Computed values

compound & case & method & remark & result \\
\hline
N interface diffusion at the Rh(111) ∥ α-quartz SiO$_2$(0001) CSL interface (O-terminated) & 13:4 supercell match, relative rotation 13.9°, with the strain (-1.5% and -1.5%) applied to SiO$_2$ & RPBE & the same calculation in r2SCAN missed its lab check; an idealized interface & ΔE$_{sub}$ of N relative to the most stable N state there 0.21 eV \\
boundary diffusion of N in hcp Ru along the (11-23)[1-100] symmetric tilt boundary & - & RPBE & the same calculation in r2SCAN missed its lab check & ΔE$_{sub}$ of N relative to the most stable N state there 0.77 eV; energy of N in the interstitial position above its ground-state configuration there 0.00 eV \\
GB diffusion of N in fcc Cu, Σ9 (221)[1-10] symmetric tilt boundary & - & RPBE & the same calculation in r2SCAN missed its lab check & ΔE$_{sub}$ of N relative to the most stable N state there 0.34 eV; energy of N in the interstitial position above its ground-state configuration there 0.00 eV \\